Task: estimate the DFT-HSE06 result for a Si vacancy decorated with 4 H atoms near the SiO2/Si(001) interface, model 2 (located in Si, interface 1 at a distance of 2.7 Å) (remark: one site in one model; includes a wider rearrangement of the stack; not checked against measurements).
Answer: passivation energy relative to H2 molecules (negative if exothermic) with the Fermi level at Si midgap -1.76 eV